First-principles data

Q: What does r2SCAN give for Σ3 (111)[1-10] symmetric tilt grain boundary of CsCl-structured NiAl with substitutional Mn on Al sites (1.76 solute atoms per nm²)?
A: The shortest manganese-nickel distance is 2.62 Å, the shortest manganese-aluminum distance is 2.90 Å, the Bader charge of the Mn solute is 0.67 e, the solute-induced expansion normal to the boundary (relative to the clean boundary) is 0.00 Å and the local magnetic moment on the Mn solute is 3.87 Bohr magnetons.